two-layer CdCl(OH); r2SCAN+rVV10; interlayer shear stiffness 12.3 GPa/nm; vertical gap between the layers' outermost atomic centres 1.96 Å